Computed values

| Formula | Space group | System | Functional | Remark | Result |
|---|---|---|---|---|---|
| PSG with a cation fraction P/(P + Si) of 1/9 (model Si₃₂P₄O₇₄) | - | reaction P-O + H2 → P-H + H-O of one molecule with one P-O bond, at one 1.55 Å bond picked as typical, with the attacked P bonded to 4 O, and the leaving O to 1 P and 1 Si at an angle of 145° to the bond | PBE0-D3(BJ) on r²SCAN+rVV10 geometries | the glass is a bond-switching model | calculated Γ-point band gap of the cell before the molecule is introduced 7.79 eV; calculated Γ-point band gap of the supercell in the pre-reaction complex 7.69 eV; calculated zone-centre energy gap of the cell at the product geometry 7.91 eV |
| Ru(0001) with 4.0 Cl per nm² on its terrace | - | etch step *RuO + *Cl → RuOCl(g) (the Ru is an adatom, and takes Cl from the terrace), 1.01 nm² cell | rev-vdW-DF2//r²SCAN+rVV10 | not checked against measurements; a higher saddle may lie on the way; a structure isn't fully relaxed; its electronic state is in doubt; the open-shell product is less sure | largest cumulative energy rise from any state to a later one on the reaction and desorption pathway 5.21 eV |
| non-crystalline Al₂O₃ carrying 7.2 OH per nm² of surface | - | intact adsorbed SnCl4, coverage 0.90 per nm² | r²SCAN on r²SCAN+rVV10 geometries | one small patch, and a learned potential made the glass; the surface is metastable, as it has a lower form | ΔE_vac (adsorbate-covered minus adsorbate-free surface) 1.04 eV |
| clean β-Si₃N₄(101̄0) slab | - | surface N atom (bonded to 4 Si; 1.9 Å below the surface's top heavy atom; one of 3 alike) | HSE06 ΔSCF on r²SCAN+rVV10 geometries | its lab check passed, but had no case like this | N 1s binding energy (referenced to the vacuum level, calibrated to one measured line) 404.24 eV |
| subsurface interstitial H under the Ni/Si-terminated NiSi(010) surface | - | axes b < a < c, 1.7 H atoms/nm², most stable site 2.15 to 4.3 Å deep | RPBE on rescaled rev-vdW-DF2 geometries | the same calculation in rev-vdW-DF2 missed its lab check on pure metals | absorption energy of H relative to ½ H₂(g) (negative = exothermic) 1.04 eV; energy with respect to surface-adsorbed H 1.38 eV |
| gaseous Bi(SH)2 | - | name: bis(sulfanyl)bismuth | ωB97X-D3(BJ) | - | Hirshfeld atomic charge of Bi 0.30 e; net charge on each mercapto group from Hirshfeld population analysis -0.15 e; unpaired spin population on bismuth from Hirshfeld analysis 0.84; Hirshfeld spin population on each sulfanyl ligand 0.08 |
| cubic TiC | Fm3̄m, no. 225 | one H atom captured by the C monovacancy, H next to 6 Ti | r²SCAN | not checked against measurements | Eb of interstitial H to the vacancy (no ZPE, Eb > 0 for attraction) 1.94 eV; ZPE-corrected binding energy of interstitial hydrogen to the vacancy (positive for attraction) 2.09 eV |
| hexagonal SnIrZr | P6̄2c, no. 190 | r2SCAN structure | r²SCAN + spin-orbit coupling + Boltzmann transport with a constant mean free path | not checked against measurements | transverse orbital magnetoresistance Δρ/ρ at Bλ = 100 T nm (averaged over three axes) 1.7 %; transverse orbital magnetoresistance Δρ/ρ at Bλ = 1000 T nm (averaged over three axes) 73 %; relative resistivity change from orbital motion in a longitudinal magnetic field, averaged over three axes at Bℓ = 100 T nm 0.57 %; relative resistivity change from orbital motion in a longitudinal magnetic field, averaged over three axes at Bℓ = 1000 T nm 16 % |
| SiOCH, modeled as methylated amorphous SiO₂ with 2.8 Si-CH₃ and 1.4 OH per nm² | - | (1-ethyl-1,4-cyclohexadiene)(ethylbenzene)ruthenium adsorbed on a full inhibitor layer of bis(dimethylamino)dimethylsilane (bound by SiMe2(NMe2)2 + H* → SiC4H12N* + C2H7N; 0.7 per nm²), 1.45 nm² cell | r²SCAN+rVV10 | not checked against measurements; one patch of a glass that a learned potential made; the slab may have a lower form | non-dissociative adsorption energy (negative if bound) -0.72 eV |
| wurtzite AlN with Mg on 12.5% of the cation sites and Zr on 12.5% of the cation sites, with the dopants filling adjacent basal planes in turn | - | stress-free, Al36Mg6Zr6N48 cell | r²SCAN+rVV10 | not checked against measurements | unit-cell dimension a 3.179 Å; lattice parameter c 5.137 Å |
| otherwise hydrogen-terminated 4H-SiC(0001) surface | - | reaction CH3* + H* → CH2* + H2(g) (elimination from an adsorbed fragment; the group's H leaves with the other site's H, and its C atom bonds to that site) at two neighbouring top atoms (Si-CH3 and Si-H), 0.98 nm² cell | r²SCAN+rVV10 | - | change in the supercell dipole moment along the outward surface normal from the pre-reaction surface to the TS -0.02 e Å; post-step minus pre-step surface dipole moment per cell (outward positive, any released gas excluded) 0.03 e Å |
| otherwise H-covered Si(001)-2×1 | - | band of the rock of GeH3 bonded to Ge (2 modes per cell) at the reacting site after the step GeH4(g) → GeH3* + H* (at the two atoms of one dimer (bare Ge and bare Ge)), 2.4 nm² cell | r²SCAN+rVV10 | the product may have lower forms | harmonic frequency ω of the band's lowest-frequency mode 452 cm-1; harmonic wave number of the uppermost mode in the band 458 cm-1 |
| the reaction CH3CH(CH3)NC(CH3)N* → CH3CH(CH2)NC(CH3)N* + H* on Al/Co-terminated CoAl(110) | - | - | r²SCAN+rVV10//rev-vdW-DF2 | not checked against measurements; the slab's lower magnetic state isn't used | reaction energy with each species adsorbed separately -0.89 eV |
| monoclinic ordered In₀.₁₂₅Al₀.₈₇₅N | Cm, no. 8 | Crᵢ defect, an ordered alloy | DD-RSH-CAM | a lower state may be missing; less sure for a partly filled d or f shell; this method missed its lab check | trap level Et − Ev (3+/2+) 2.12 eV; trap depth Ec − Et (3+/2+) 3.11 eV; trap level Et − Ev (2+/1+) 3.47 eV; trap depth Ec − Et (2+/1+) 1.76 eV |
| B in place of one Si atom in the top plane of the Mo/Si-terminated tetragonal MoSi2(110) surface | - | B relaxes off the site | r²SCAN+rVV10 on rescaled rev-vdW-DF2 geometries | the same calculation in rev-vdW-DF2 missed its lab check on pure metals | substitution energy E_sub with BH₃ gas minus 3/2 H₂ as the B reservoir and solid Si as the Si reservoir 0.21 eV; energy change on moving the impurity to this site from an equivalent site 4.5 Å below the surface -0.56 eV |
| polar orthorhombic (Pca21) Hf0.5Zr0.5O2 with Cr on 6.25% of the cation sites and compensating vacancies on 1.56% of the O sites | - | stress-free, one quasi-random Hf15Zr15Cr2O63 cell, uniform polarization reversal through the tetragonal structure | r²SCAN | not checked against measurements; the tetragonal structure is distorted | polarization reversal barrier 64.5 meV per formula unit; end-point energy difference of the switching path (final minus initial) at fixed dopant arrangement 28.1 meV per formula unit; ferroelectric polarization Ps along c, half of the total reversal 2P_s 45.7 μC/cm² |
| amorphous gallium zinc oxide (Ga:Zn = 5:1 in atomic ratio) with interstitial hydrogen | - | 174-atom sample no. 2, Fermi level at the conduction band minimum, against ½H2 | DD-PBE0 | a learned potential made the glass; the activation energy is too high, to judge by measurements | formation energy of the most stable site plus percolation barrier for migration, charge +1 1.45 eV |
| bare Cu(111) | - | reaction Ru(chd)(CO)3 → RuC8H7O2* + H* + CO* (in which further bonds part too; Ru(chd)(CO)3 = tricarbonyl(1,3-cyclohexadiene)ruthenium), 0.88 nm² cell | RPBE//r²SCAN+rVV10 | not checked against measurements; other bonds change too | E(adsorbed products) − E(separated reactants) 1.56 eV |
| an adlayer of PF3 on Ni(111) | - | 0.85 nm² cell | r²SCAN+rVV10//rev-vdW-DF2 | not checked against measurements; at best metastable in rev-vdW-DF2; a forced packing, past saturation | mean energy of adsorption per adsorbed species at 7.1 nm⁻² (more negative = stronger binding, zero = unbound) -0.67 eV |
| aqueous [Hf(C6H5O2)(OH)(H2O)5]²⁺ | - | dodecahedral, singlet, ligand bound by 1 phenolic O and 1 phenolic OH, protonated at coordinated phenolic O; ligand, in any protonation state: catecholate | B3LYP-D4/C-PCM with 12 explicit outer waters | - | mean bond length from Hf to the ligand's phenolic O 2.116 Å; mean bond length from Hf to the ligand's phenolic OH 2.331 Å; Hf–O(H) bond length (avg.) 2.070 Å; mean Hf–O(aqua) distance 2.270 Å; count of donated hydrogen bonds to outer-sphere water 10; number of H-bonds accepted by the solute from the outer waters 3 |
| aqueous cleavage of the Si-N bond of Si(NH2)2F-NHSiH3 (a cluster model of silicon nitride) by water (helped by acetic acid) | - | 3 further explicit waters, etchant at 1 mol/L, associative path | PBE0-D3(BJ)/SMD//B3LYP-D4 | this method missed its lab check; probably overstates the barrier, as another protonated group would leave first; ωB97M-V's Si-N barriers are far below those from measured etch rates | effective activation Gibbs energy at 25 °C (maximum rise above the lowest preceding minimum, reactants and off-path minima included) 36.2 kJ mol⁻¹; common logarithm of the transition-state theory (TST) rate per bond per second in 1 molar etchant at 25 °C 6.5 |
| a Si dangling bond (backed by two Si and one O) near the interface of HfO2/SiO2 on Si(001) | - | 0.6 Å into the Si from interface 1, the upper (001) face of Si against SiO2, total charge 0, reaction: Si-Cl + H2O → Si-OH + HCl | HSE06 + transition-state theory with a kT/h prefactor | one path at one site in one model; the bonds that change differ from those named; not checked against measurements | log10(k_forward [s⁻¹]), ZPE included, at 125 °C 8.5; log10(k_forward [s⁻¹]), ZPE included, at 400 °C 10.5; log10 of the backward rate constant in s⁻¹, including ZPE correction, at 125 °C -26.8; log10 of the backward rate constant in s⁻¹, including ZPE correction, at 400 °C -10.4 |
| ferroelectric TaLiO₃ | R3c, no. 161 | Clᵢ defect, with the pure elements as reservoirs | HSE | a lower state may be missing; the guest may have taken a host atom's site; not checked against measurements | defect formation energy ΔHD,q (q = +3, EF = EV) -2.15 eV; defect formation energy ΔHD,q (q = +1, EF = EV) 1.66 eV |
| (010) 180° domain wall in orthorhombic Pca21 HfO₂ | - | with the tetragonal pattern reversed and the polar layers in register, which is locally Pbca, at +2% biaxial strain across the polar axis | r²SCAN+rVV10 | - | lav(Hf), domain interior 2.163 Å; mean bond length of Hf at the wall 2.160 Å; Hf mean bond length (moving domain wall, transition state) 2.200 Å |
| wurtzite ZnO | P63mc | vacancy of Zn, charge -1, spin 1/2, about Cs symmetry, nucleus: Zn with 4 O at 1.89 to 2.02 Å, 5.18 Å from the atom with the most spin, mean of 2 alike | PBEsol on HSE06 geometries | - | eQV_zz/h (⁶⁷Zn) -14.8 MHz; Voronoi atomic spin population ρ 0.007 electrons |
| clean TiN(100) | - | reaction [C5HF6O2]* + Ru(EtCp)2 → EtCp* + [C5HF6O2]Ru(EtCp)* (Ru(EtCp)2 = bis(ethylcyclopentadienyl)ruthenium) at a full inhibitor layer of hexafluoroacetylacetone (enol) (bound by Hhfac → C5HO2F6* + ½ H2; 2.8 per nm²), 1.78 nm² cell, gas at 10 Pa | transition-state theory on optB88-vdW//r²SCAN+rVV10 | not checked against measurements; from a constrained structure, not a true saddle; its electronic state is in doubt; the final products' energy is unknown; with estimated vibrations | log10(r_net / s⁻¹) per site at 150 °C, competing reactions neglected -93.7; log10(r_net / s⁻¹) per site at 250 °C, competing reactions neglected -76.0; log10(r_net / s⁻¹) per site at 350 °C, competing reactions neglected -63.9 |
| bilayer of α-In2Se3-type In2S3 (fourfold side up) on α-In2Se3-type In2S3 (fourfold side down) sliding from AbBcA BcAaB to AbBcA CaBbC stacking | - | sites lettered from the bottom, anions in capitals | r²SCAN+rVV10 | not checked against measurements; a change to the β form may be easier than sliding | sliding barrier (out of AbBcA CaBbC stacking) 21.86 meV per unit cell; sliding barrier per area (out of AbBcA CaBbC stacking) 1.687 meV/Å²; sliding barrier (out of AbBcA BcAaB stacking) 20.20 meV per unit cell |
| NH₂⁺ + H + 2e⁻ channel in electron ionization of gaseous NH₃ | - | - | B2GP-PLYP-D3(BJ)//ωB97X-D3(BJ) | this method's mean absolute error is over its lab check's limit | 0 K thermochemical threshold energy 15.53 eV |
| electron-impact fragmentation of VOBr gas into the cation VO⁺ and the atomic anion Br⁻ | - | - | ωB97M-V//ωB97X-D3(BJ) | not checked against measurements | 0 K thermochemical threshold energy 7.81 eV |
| non-crystalline In–Ga–Zn oxide with [In]:[Ga]:[Zn] = 2:1:2 | - | O atom (neighbours Ga at 1.95 Å (which has 4 O), Zn at 2.08 Å (4 O), In at 2.12 Å (6 O), In at 2.27 Å (6 O); 2.77 Å from the defect) at an O vacancy holding two H (charge 0; as two H on metals; the missing O was bonded to 2 In, 1 Ga and 1 Zn; nearest metals Zn at 1.9 Å, In at 2.2 Å, Ga at 2.3 Å, In at 2.6 Å and Zn at 3.1 Å) | r²SCAN | not checked against measurements; a learned potential made the glass; includes a lasting rearrangement of the glass; with the core hole its sign may differ | initial-state O 1s binding energy relative to the average for oxygen in the defect-free film 0.18 eV; change in the atom's initial-state O 1s binding energy on introducing the defect 0.43 eV |
| gas-phase reaction SeMe(NH2) → SeMe + NH2 | - | - | a collision-limit estimate on ωB97M(2)//PBE0-D3(BJ) | not checked against measurements | log10(k∞,max/s⁻¹) at 200 °C -9.4; log10(k∞,max/s⁻¹) at 300 °C -4.7; log10(k∞,max/s⁻¹) at 400 °C -1.4 |
| amorphous In-Zn oxide (In:Zn = 5:1) | - | O atom (bonded to 4 In; 3.98 Å from the defect) at an O vacancy (charge +2; the missing O was bonded to 1 In and 2 Zn; nearest metals In at 2.4 Å, Zn at 2.4 Å, Zn at 2.7 Å, In at 3.6 Å and In at 3.7 Å) | r²SCAN | such values missed their lab check; a learned potential made the glass | ¹⁷O quadrupolar coupling constant C_Q -2.24 MHz; asymmetry parameter η of the electric field gradient tensor 0.28 |